Computed values

Crystal, Space group, Theory, Superconducting transition temperature from isotropic Eliashberg theory including spin-orbit coupling [K]
TaNb, Pm-3m, "isotropic Eliashberg theory in PBEsol, with spin-orbit coupling", 10.7